[transition-state theory on ωB97M-V//r²SCAN+rVV10] bare TiO₂-terminated tetragonal SrTiO₃(001), etch step CF4(g) → CF2 (on 1 O) + 2 F (each on 1 Ti) (CF4 breaking its C-F bond), 1.21 nm² surface cell (remark: not checked against measurements): log10 of the reaction rate per free site (s⁻¹) from the gas at 1 Torr and 25 °C = -31.2, log10 of the reaction rate per free site (s⁻¹) from the gas at 1 Torr and 250 °C = -17.1, log10 of the reaction rate per free site (s⁻¹) from the gas at 1 Torr and 600 °C = -9.3, log10 of the surface reaction rate constant in s⁻¹ at 25 °C, from the adsorbed state = -25.8, log10 of the surface reaction rate constant in s⁻¹ at 250 °C, from the adsorbed state = -9.7, log10 of the surface reaction rate constant in s⁻¹ at 600 °C, from the adsorbed state = -1.1
[rev-vdW-DF2] Ti(CH3CH(CH3)O)4 adsorbed on Al-terminated Al3Ti(110) (remark: this method missed its lab check on binding energies): free energy of adsorption with harmonic vibrational contributions at 200 °C and 10 Pa = -1.29 eV, free energy of adsorption with harmonic vibrational contributions at 300 °C and 10 Pa = -0.90 eV, free energy of adsorption with harmonic vibrational contributions at 400 °C and 10 Pa = -0.51 eV
[optB86b-vdW on r²SCAN geometries] TiSi₂ (titanium disilicide) (space group Fddd), interstitial Nb atom (Nbᵢ) (remark: not checked against measurements; a lower, disordered structure isn't counted; it pushes an atom of Ti off its site): solution energy of Nb relative to bulk Nb = 2.60 eV
[HSE06 on r²SCAN geometries] AlN (space group F-43m), coherent twin boundary on (111), a rotation twin, repeated every 36 Å (remark: not checked against measurements; a shift away from the gap comes only from the repetition): calculated bandgap narrowing = 0.003 eV, valence band maximum relative to that of the perfect crystal = 0.048 eV, conduction-band-edge shift with respect to the defect-free crystal, ΔE_CBM = 0.045 eV
[r²SCAN+rVV10] perovskite GdScO3, (001) film at +2% biaxial strain, space group P21/m (remark: not checked against measurements): effective co-ordination number of scandium = 6, largest scandium shift from the ideal position = 0.00 Å, largest oxygen shift from the ideal position = 0.75 Å
[HSE06 ΔSCF] a-HfO₂-coated a-SiO₂ (model structure 2), O atom (bonded to 4 Hf at 2.11 to 2.39 Å; 2.6 Å into the amorphous HfO2 from the interface) in a stack (remark: atoms' shifts narrowly missed their lab check; one small model of the interface): O 1s BE shift (reference: mean peak position inside the amorphous HfO₂ film) = 0.09 eV
[HSE06 (relaxed in HSE06)] a-InGaZnO (In:Ga:Zn = 2:2:1) with one O atom replaced by Cl, site mean, E_F set to the CBM, μ values = ½E(Cl₂) and ½E(O₂) (remark: a learned potential made the glass; not checked against measurements): E_f (q = +1) = 2.04 eV
[r²SCAN + transition-state theory] oxygen vacancy in amorphous indium–zinc oxide (In:Zn atomic ratio 1:3), averaged over samples (remark: a learned potential made the glass; not checked against measurements): log10 defect diffusivity (cm²/s), 100 °C, E_F at conduction band minimum, trapping at q = 0 = -17.8, log10 defect diffusivity (cm²/s), 200 °C, E_F at conduction band minimum, trapping at q = 0 = -14.3, log10 defect diffusivity (cm²/s), 300 °C, E_F at conduction band minimum, trapping at q = 0 = -12.0, log10 defect diffusivity (cm²/s), 400 °C, E_F at conduction band minimum, trapping at q = 0 = -10.5
[r²SCAN+rVV10] adsorbed MoOCl₄ on a bare α-MoO₃ (010) surface, molecular adsorption, coverage 0.77 nm⁻²: shortest Mo(adsorbate)-O(surface) bond length = 2.42 Å, largest change in Mo-Cl bond length on adsorption = 0.019 Å, largest change in Mo-O bond length on adsorption = -0.001 Å
[DD-RSH-CAM] Ge₄Se₃S (space group P1̄), interstitial F atom (Fᵢ), ordered phase of the alloy (remark: a lower state may be missing; this method missed its lab check): highest thermodynamically stable charge state = 1 e, lower limit of the stable charge states = -1 e
[transition-state theory on r²SCAN-D4//PBE0-D3(BJ)] gas-phase reaction Ta(NEt2)5 + H2S → Ta(NEt2)4(SH) + HNEt2 (remark: not checked against measurements; the barrier from the reactants' complex may be much higher): log10 of the reaction frequency per molecule (s⁻¹) in 100 Pa of co-reactant at 200 °C = -1.9, log10 of the reaction frequency per molecule (s⁻¹) in 100 Pa of co-reactant at 300 °C = -1.3, log10 of the reaction frequency per molecule (s⁻¹) in 100 Pa of co-reactant at 400 °C = -0.9
[r2SCAN] Lu₅Ir₃ (space group P6₃/mcm): a = 8.149 Å, cell length c = 6.001 Å
[scalar-relativistic r²SCAN] isolated neutral O–Re diatomic system, most stable electronic state found: energy of the highest occupied orbital at an internuclear distance of 0.2 Å = -4.07 eV, energy of the highest occupied orbital at an internuclear distance of 0.25 Å = -4.10 eV, energy of the highest occupied orbital at an internuclear distance of 0.3 Å = -3.81 eV, energy of the highest occupied orbital at an internuclear distance of 0.35 Å = -3.36 eV, energy of the highest occupied orbital at an internuclear distance of 0.4 Å = -3.14 eV, energy of the highest occupied orbital at an internuclear distance of 0.45 Å = -3.02 eV
[LAK on r²SCAN geometries] amorphous In-Ga-Zn oxide (In:Ga:Zn = 2:1:2), In atom (neighbours O at 2.09, 2.17, 2.18, 2.19, 2.23 and 2.25 Å; nearest metal Zn at 3.02 Å; 5.12 Å from the defect) at an O vacancy (charge +1; the missing O was bonded to 2 Ga and 1 Zn; nearest metals Ga at 1.6 Å, Zn at 2.2 Å, Ga at 2.7 Å, Zn at 2.9 Å and Ga at 3.4 Å) (remark: a learned potential made the glass; this form is never the stable one in HSE06): l = 0 component of the spin population in the atom's PAW augmentation sphere = 0.001 electrons, p-orbital spin population in the atom's PAW sphere = 0.001 electrons, on-site d spin population (PAW sphere) = 0.000 electrons
[r²SCAN with semicore states] Ga-Zn-O in the amorphous phase (Ga:Zn at. ratio 1:2), O atom (bonded to 1 Ga and 3 Zn at 1.84 to 2.20 Å), defect-free, melt-quenched sample 1 (remark: such values missed their lab check; a learned potential made the glass; the sign means little, as η is near 1): ¹⁷O QCC (C_Q) = -3.36 MHz
[r2SCAN] diamond-cubic Ge (space group Fd-3m), P on Ge's site next to a vacancy of Ge, at the measured lattice, charge -1, atom: Ge with 3 Ge at 2.50 to 2.51 Å, 2.0 Å from the defect (remark: the ground state's spin is unsure): ground-state q_Bader(Ge) = 0.04 e, defect-induced change in the Bader charge on germanium = 0.04 e
[r²SCAN+rVV10] β-Si₃N₄(0001) slab capped with 6.0 NH₂/nm² and 6.0 NH/nm², etch step (*N)2(*NH)SiBr + HF(g) → (*N)2(*NH)SiF + HBr(g) (HF replacing Br), 1.50 nm² surface cell: highest occupied energy level of the slab relative to vacuum after the reaction step and removal of any gaseous product = -4.42 eV, bottom of the slab's unoccupied states relative to vacuum at the end of the step, with any evolved gas removed = -0.57 eV, Δμ per cell along the outward normal (final minus initial surface, any gaseous product removed) = 0.12 e Å
[RPBE//rev-vdW-DF2] the reaction MoO* → Mo* + O* on Mo(110) (remark: this method puts whole depositions too far uphill): reaction energy E_rxn, non-interacting separate adsorbates = -0.53 eV
[r²SCAN ΔSCF on HSE06 geometries] ZrO₂/SiO₂ gate stack on Si(001), Zr atom (bonded to 6 O at 1.98 to 2.38 Å; 3.7 Å into the amorphous ZrO2 from the SiO2/ZrO2 interface nearest the channel's lower face) in a stack (remark: atoms' shifts narrowly missed their lab check; one small model of the interface; a final state kept from drawing electrons into an empty level): Zr 3d BE shift (reference: mean peak position inside the amorphous ZrO₂ film) = -0.22 eV
[HSE06] O vacancy with added F near the interface of SiO2 on the polar faces of GaN, interface 1, GaN (0001) (Ga face)/amorphous SiO₂, d = 0.7 Å into the SiO₂ (remark: one site in one model): net spin polarization N↑ − N↓ in charge state -1 = 0.00 μB, shortest bond distance from the F atom, to a neighbouring Si, charge state -1 = 1.674 Å, atomic charge of F in the intrinsic atomic orbital basis, charge state -1 = -0.46 e
[PBEsol on rescaled r²SCAN geometries] Cu (copper) (space group Fm3̄m), freestanding 0.25 nm thick membrane with (110) surface orientation, made, 2-monolayer film, J ∥ [11̄0], 300 K (remark: not checked against measurements): Sharvin conductance per width G_Sh/W at a Fermi-level offset of -0.2 eV = 4.31 G₀/nm, Sharvin conductance per width G_Sh/W at a Fermi-level offset of -0.1 eV = 4.54 G₀/nm, Sharvin conductance per width G_Sh/W at a Fermi-level offset of +0.1 eV = 4.87 G₀/nm, Sharvin conductance per width G_Sh/W at a Fermi-level offset of +0.2 eV = 5.03 G₀/nm
[r²SCAN with semicore states] amorphous Ga2O3, O atom (bonded to 3 Ga at 1.87 to 1.89 Å), defect-free, quenched sample 3 (remark: such values missed their lab check; a learned potential made the glass): ¹⁷O QCC (C_Q) = 6.17 MHz
[rev-vdW-DF2 on r²SCAN+rVV10 geometries] organosilicate glass (SiCOH) with CH2 as a quarter of its bridges (modelled as Si32C16O48H32), one H2O molecule, at one cell's lowest site, centred 2.52 Å from the nearest atom of the undisturbed glass, closest contact H to O 2.09 Å (remark: not checked against measurements; the glass is a bond-switching model): solution energy E_sol (gas-phase reference, negative = bound) = -0.51 eV
[ωB97M-V/C-PCM//B3LYP-D4] the aqueous oxidation of the Si-Ge bond of SiH(GeH3)F-GeH3 (a cluster model of SiGe) by peracetic acid, 3 further explicit waters, etchant at 1 mol/L, multistep oxidation (remark: this method missed its lab check; in ωB97M-V/SMD it lies below a neighboring minimum, so is no barrier from that side): G_rel of the Si–O bond-forming, H-transfer transition state TS1 (25 °C, zero at separated reactants) = 45.8 kJ mol⁻¹